Computed values

one H2 molecule on free-standing monolayer h-BN with a ten-atom hole (two fused rings) whose 8 rim atoms each carry one H, the relaxed defect's two sides differ, and one is called the upper, at the transition state for passing through by r2SCAN+rVV10 => guest harmonic frequency ω (highest mode, sheet held rigid) 4409 cm-1, 2nd highest harmonic wavenumber of the guest with the sheet frozen 402 cm-1, harmonic frequency of the adsorbate's 3rd highest mode (substrate held fixed) 265 cm-1, 4th highest harmonic vibrational frequency of the guest with the sheet fixed 228 cm-1, 5th highest harmonic vibrational frequency of the guest with the sheet fixed 225 cm-1, magnitude of the imaginary frequency along the path for a fixed sheet 211 cm-1
one Se atom on free-standing monolayer h-BN with a divacancy, at the transition state for passing through by r2SCAN+rVV10 (remark: bonds of the sheet break open) => guest harmonic frequency ω (highest mode, sheet held rigid) 336 cm-1, 2nd highest harmonic wavenumber of the guest with the sheet frozen 321 cm-1, harmonic wavenumber of the guest with the sheet held still (3rd highest mode, negative if imaginary) -105 cm-1
single P atom on freestanding 1L h-BN with one V_N defect, the relaxed defect's two sides differ, and one is called the upper, at the transition state for passing through by r2SCAN+rVV10 => guest harmonic frequency ω (highest mode, sheet held rigid) 708 cm-1, 2nd highest harmonic wavenumber of the guest with the sheet frozen 707 cm-1, harmonic wavenumber of the guest with the sheet held still (3rd highest mode, negative if imaginary) -163 cm-1
one Br atom on free-standing monolayer h-BN with a divacancy, at the transition state for passing through by r2SCAN+rVV10 (remark: bonds of the sheet break open) => guest harmonic frequency ω (highest mode, sheet held rigid) 326 cm-1, 2nd highest harmonic wavenumber of the guest with the sheet frozen 279 cm-1
single H2 molecule on pristine unsupported hexagonal BL SiO2, at the transition state for passing through by r2SCAN+rVV10 (remark: within the noise) => 4th highest harmonic vibrational frequency of the guest with the sheet fixed 93 cm-1, 5th highest harmonic vibrational frequency of the guest with the sheet fixed 75 cm-1
atomic argon (one atom) on free-standing pristine ML 1H-MoSe2, at the transition state for passing through by r2SCAN+rVV10 => guest harmonic frequency ω (highest mode, sheet held rigid) 430 cm-1, 2nd highest harmonic wavenumber of the guest with the sheet frozen 428 cm-1, real wavenumber along the path with the sheet held still 234 cm-1
single He atom on a pristine freestanding hexagonal SiO2 bilayer, at the transition state for passing through by r2SCAN+rVV10 => guest harmonic frequency ω (highest mode, sheet held rigid) 274 cm-1, 2nd highest harmonic wavenumber of the guest with the sheet frozen 253 cm-1, magnitude of the imaginary frequency along the path for a fixed sheet 115 cm-1
one He atom on free-standing monolayer h-BN with a triangular nine-atom hole (six B and three N) whose 9 rim atoms each carry one H, at the transition state for passing through by r2SCAN+rVV10 => guest harmonic frequency ω (highest mode, sheet held rigid) 135 cm-1, magnitude of the imaginary frequency along the path for a fixed sheet 118 cm-1
one HCl molecule on freestanding O-doped porous graphene (pore of one missing six-atom ring, 6 substitutional O atoms at the rim), at the transition state for passing through by r2SCAN+rVV10 => guest harmonic frequency ω (highest mode, sheet held rigid) 2831 cm-1, 2nd highest harmonic wavenumber of the guest with the sheet frozen 505 cm-1, harmonic frequency of the adsorbate's 3rd highest mode (substrate held fixed) 387 cm-1, 4th highest harmonic vibrational frequency of the guest with the sheet fixed 212 cm-1, 5th highest harmonic vibrational frequency of the guest with the sheet fixed 183 cm-1
one F atom on free-standing monolayer 1H-MoS2 with O in place of one S of the upper face, where it lands from above by r2SCAN+rVV10 => guest harmonic frequency ω (highest mode, sheet held rigid) 323 cm-1, 2nd highest harmonic wavenumber of the guest with the sheet frozen 131 cm-1